Computed values

formula & case & method & remark & ground-state Bader charge of Ru [e] & atoms-in-molecules (AIM) charge on Ru with the core vacancy present and its charge counted [e] \\
\hline
bare Ru(0001) & surface Ru atom (bonded to H and 9 Ru; level with the adsorbate-free surface's top heavy atom; one of 2 alike) beside reacted SiH(NMe2)3 (split into C6H18N3Si (on Ru) and H (on Ru)), coverage 0.99 per nm² & r2SCAN on r2SCAN+rVV10 geometries & other products may be lower & 0.03 & -0.25 \\